## cubic Ba3Ta4O12 (space group Im-3m), temperature: 300, mass of: Ta, mass: 92.9
Boltzmann equation in the hybrid HSE06, with Ta's mass set to 92.9 results
remark: without scattering by electrons; metallic, and in good metals electrons carry most of the heat; the lattice part leaves out scattering by electrons, so may be too high
HSE06 Boltzmann-transport mean phonon thermal conductivity at 300 K with mass substitution on one element: 11.71 W/mK
maximum directional κ_lat at T = 300 K from the phonon BTE with HSE06 force constants and an artificial mass for one element: 11.71 W/mK
lattice thermal conductivity along the least conductive direction at 300 K (BTE, HSE06, atomic mass of one element changed): 11.71 W/mK
HSE06 BTE anisotropy factor of κ_lat (max/min over directions) at T = 300 K with the mass of one atomic species changed: 1.00
directionally averaged lattice thermal conductivity of the isotopically pure crystal at 300 K from the Boltzmann transport equation using HSE06, with an altered atomic mass for one element: 11.75 W/mK
lattice thermal conductivity along the a axis at 300 K from the Boltzmann transport equation using HSE06, with the mass of one element altered: 11.71 W/mK